Simulation summary

Within RPBE, Re solute atom at the [1-10]-axis Σ3 symmetric tilt CSL boundary on the (112) plane of bcc Mo (solute coverage of one atom per 0.73 nm²) (remark: the same calculation in r2SCAN missed its lab check) is found to have a segregation energy at the most stable site, relative to a substitutional site in bulk Mo (negative = favorable segregation) of -0.15 eV.
Within RPBE, P at the Mo(110)/TiN(001) coincidence interface (0.84 nm² of interface per solute atom, surface cell ratio 12:10, relative rotation 26.2°, residual TiN strain -1.9% / -4.1%) (remark: not checked against measurements; an idealized interface, with no sites tried inside the TiN) is found to have a segregation energy at the most stable site, relative to a substitutional site in bulk Mo (negative = favorable segregation) of -2.79 eV.